DFT results

Within EAM (force field), tetragonal CuPt4Ni4 [I4/mmm] ((110)-plane biaxial strain: +1.5%) is found to have a strain energy E_s of 2.402 meV per atom and an average in-plane stress (tensile positive) of 2.013 GPa. hexagonal molybdenum digermanide [P6222] ((0001)-plane biaxial strain: -1.5%) was studied in PET-OMAD-S (machine-learned potential), where its strain energy E_s equals 6.613 meV per atom and its average in-plane stress (tensile positive) equals -4.936 GPa. orthorhombic tin telluride [Pnma] ([010], [001] shear strain component = +1.8%) was studied in r2SCAN+rVV10, where its strain energy E_s equals 1.088 meV per atom and its shearing stress equals 0.604 GPa. triclinic Sn4SiCGe4 [P1] ((001)-plane biaxial strain: -0.5%) was studied in PBEsol, where its strain energy E_s equals 0.573 meV per atom and its average in-plane stress (tensile positive) equals -0.660 GPa. Within PET-OMat-S (machine-learned potential), rhombohedral B5P2Bi2Sb [R3m] (ε_biax = -3.6% in the (11-20) plane, all other strains zero) is found to have a strain energy E_s of 38.66 meV per atom and an average in-plane stress (tensile positive) of -11.17 GPa. Within PBEsol, CuInTe2 [Pmn21] (-3% biaxial strain in the (001) plane) is found to have a strain energy E_s of 9.851 meV per atom and an average in-plane stress (tensile positive) of -1.833 GPa. hexagonal InRhU [P-62m] (ε_biax = +1.5% in the (0001) plane, all other strains zero) was studied in MACE-MPA-0 (machine-learned potential), where its strain energy E_s equals 6.603 meV per atom and its average in-plane stress (tensile positive) equals 3.248 GPa. rhombohedral RbBrCl2 [R-3m] ((0001)-plane biaxial strain: -2%) was studied in PET-OMAD-S (machine-learned potential), where its strain energy E_s equals 2.343 meV per atom and its average in-plane stress (tensile positive) equals -0.670 GPa. trigonal AlB5N6 [P3m1] ((10-10)-plane biaxial strain: -1.2%) was studied in PET-MAD-S 1.6 (machine-learned potential), where its strain energy E_s equals 5.290 meV per atom and its average in-plane stress (tensile positive) equals -10.95 GPa. antifluorite Mg2Ge [Fm-3m] (-1% biaxial strain in the (111) plane) was studied in SevenNet-l3i5+D3(BJ) (machine-learned potential), where its strain energy E_s equals 1.281 meV per atom and its average in-plane stress (tensile positive) equals -0.993 GPa. Within SevenNet-l3i5 (machine-learned potential), RuZr5N5 [C2/m] (-1.5% uniaxial strain along [100]) is found to have a strain energy E_s of 2.267 meV per atom and a stress along the uniaxial loading direction (positive for tension) of -3.720 GPa. tetragonal SiGe4C3 [I-42m] ((100)-plane biaxial strain: +4.5%) was studied in PET-MAD-S 1.6 (machine-learned potential), where its strain energy E_s equals 41.29 meV per atom and its average in-plane stress (tensile positive) equals 9.885 GPa.